First-principles data

* Sr₄TeSeH₄ [P2/m]: RPA@r2SCAN energy of mixing from Sr2TeH2 and Sr2SeH2 in the I4/mmm structure 13.09 meV/atom